Calculated properties

crystal & symmetry & theory & magnetic moment [Bohr magnetons per atom] \\
\hline
trigonal Zn$_{3}$Li$_{5}$NaSe$_{3}$S$_{3}$ & P31m & r2SCAN meta-GGA & 0.00 \\
tetragonal ordered In$_{0.5}$Al$_{0.5}$Sb & P$\bar{4}$m2 & r2SCAN+rVV10 & 0.00 \\